PBE gives trigonal HfPtSe₄ [P-3m1] a density of states within about 0.2 eV of the Fermi energy of 0.095 states/eV per atom.
WC predicts that monoclinic PtIr₃GeSi₃ [Pm] (+2.4% axial strain along [010] at fixed cross-section) has a density of states within about 0.2 eV of the Fermi energy of 0.302 states/eV per atom.
PBEsol predicts that trigonal Mn₂SSe [P3m1] (remark: not the ground state; doubtful) has a density of states within about 0.2 eV of the Fermi energy of 0.424 states/eV per atom and a spin polarisation near the Fermi level of -40.01 %.
vdW-DF-cx gives hexagonal TaMoS₄ [P-6m2] ((0001) in-plane biaxial strain of +2.4%, no out-of-plane cell relaxation) a density of states within about 0.2 eV of the Fermi energy of 0.405 states/eV per atom.
PBEsol gives tetragonal W₂AuAl₅ [P4/mmm] (remark: doubtful) a density of states within about 0.2 eV of the Fermi energy of 0.212 states/eV per atom.
MS2 predicts that orthorhombic TaWMo₂P₄ [Pmm2] (biaxial ε_∥ = -1.6%, (001) plane) has a density of states within about 0.2 eV of the Fermi energy of 0.369 states/eV per atom.
PBE predicts that orthorhombic GeSiCSn [Pmm2] has a density of states within about 0.2 eV of the Fermi energy of 0.316 states/eV per atom and a mean Fermi velocity ⟨v_F⟩ of 7.667 10⁵ m/s.
PBE+SOC predicts that rhombohedral ZrMoSi₂ [R-3m] has a density of states within about 0.2 eV of the Fermi energy of 0.659 states/eV per atom and a mean Fermi velocity ⟨v_F⟩ of 3.212 10⁵ m/s.
PBEsol predicts that L12 Pt3In [Pm-3m] has a density of states within about 0.2 eV of the Fermi energy of 0.751 states/eV per atom and a mean Fermi velocity ⟨v_F⟩ of 3.918 10⁵ m/s.
SCAN gives hexagonal SiGe [P6₃/mmc] a density of states within about 0.2 eV of the Fermi energy of 0.343 states/eV per atom and a ΔE relative to I-4m2 of 26.03 meV/atom.
PBEsol predicts that Ag2NiSn [Pmn21] (-2.4% biaxial strain in the (010) plane) has a density of states within about 0.2 eV of the Fermi energy of 0.464 states/eV per atom, an elastic strain energy of 6.859 meV/atom and a mean biaxial stress (tension positive) of -2.842 GPa.
TPSS predicts that orthorhombic In₄N₃As [Pmm2] (pressure: 10 GPa) has a density of states within about 0.2 eV of the Fermi energy of 0.102 states/eV per atom.